Calculated properties

Compound  Space group  Functional  Bulk modulus [GPa]
RhPt4Al5  P4/mmm  PET-OMat-S (machine-learned potential)  182
La4S2TeSeH4  C2/m  PET-OMat-S (machine-learned potential)  69
ScNi6P4  P-6m2  SevenNet-l3i5 (machine-learned potential)  186
VNi5  F-43m  hybrid DFT (HSE06)  225
Ag4ICl3  Pm-3m  GFN1-xTB (tight binding)  58
rubidium silanide  P21/m  DFT (LDA)  17
Si4GeSn3  P2  PET-MAD-S 1.6 (machine-learned potential)  62
Cs2LiRhCl6  P-3m1  optB88-vdW  19